Computed values

| formula | space group | system | method | remark | result | lab value |
|---|---|---|---|---|---|---|
| Gd₂O₇Si₂ | P2₁/c | (010)-oriented surface, 16.5 Å slab | vdW-DF2 | - | electron affinity 3.84 eV | - |
| Ru2SbAsS2 | P21 | - | HSE06 hybrid DFT | - | mean distance from As to its 4 nearest neighbours 2.417 Å; mean distance from Sb to its 4 nearest neighbours 2.557 Å | - |
| intermetallic ScCu₂Zn₁₀ | P-1 | neutral vacant Cu site (Va_Cu), supercell size: 26 atoms | DFT-LDA | - | density of states within about 0.4 eV of the Fermi level 0.379 states/eV per atom | - |
| GeSb₂Sc₂Te₇ | P-3m1 | As-on-Te substitution (As_Te) (next to 3 Sc), 1 in every 21 substituted | r²SCAN+rVV10+SOC | doubtful | substitution energy 1.23 eV | - |
| GeO₆Pd₂ | - | 2D slab | SCAN+rVV10 | - | electron affinity 6.27 eV | - |
| GaAs (gallium arsenide) | P4₂/mnm | (100)-oriented surface, 17.3 Å slab | DFT (PBEsol) | - | electron affinity 4.15 eV | GaAs (F-43m): electron affinity 4 eV (single crystal, (100) face, photoemission yield spectroscopy) |
| FeSi2 | P4/mmm | (001) surface, 20.4 Å film | r2SCAN meta-GGA | - | density of states within about 0.2 eV of the Fermi level 0.379 states/eV per atom | - |
| TiNbMo2 | F-43m | neutral Nb-on-Ti antisite, 32-atom cell | r2SCAN meta-GGA | - | density of states within about 0.4 eV of the Fermi level 1.014 states/eV per atom | - |
| YAuAgAl | F-43m | neutral Ag-on-Al antisite, 32-atom cell | TPSS | - | density of states within about 0.4 eV of the Fermi level 0.419 states/eV per atom | - |
| Ba₂TiSnO₆ (barium titanium tin oxide) | Amm2 | neutral interstitial Cu atom (Cuᵢ), supercell size: 30 atoms | Hartree-Fock | doubtful | net spin moment of the cell 1 μB; largest spin moment on one atom 0.789 μB | - |
| intermetallic Li₃MgAl₄ | P-4m2 | neutral vacant Mg site (Va_Mg), supercell size: 32 atoms | r²SCAN+D3(BJ) | doubtful | density of states within about 0.4 eV of the Fermi level 0.230 states/eV per atom | - |
| intermetallic TiCu₂ | P6₃/mmc | - | HSE12 | - | density of states within about 0.4 eV of the Fermi level 0.394 states/eV per atom; spin polarisation near the Fermi level 1.54 %; largest spin moment on one atom 1.581 μB | - |
| intermetallic Zr₂MoAu | P4/mmm | - | r2SCAN meta-GGA | - | energy of formation -0.37 eV per atom | - |
| Cs6RbKAu4P4 | Cm | - | MS-B86bl | - | hole mass (harmonic mean over directions) 1.168 m_e | - |
| TiTa₂Nb₃C₃ (titanium tantalum niobium carbide) | R3 | neutral vacant Ti site (Va_Ti), 36-atom cell, chemical potentials of the pure elements | r2SCAN meta-GGA | - | defect formation energy 5.39 eV | - |
| LaNbO₄ (lanthanum niobium oxide) | P2/c | (010)-oriented surface, 5.7 Å slab | HSEsol+SOC | doubtful: it includes the strain energy of another functional's geometry | surface energy 1.12 J/m² | - |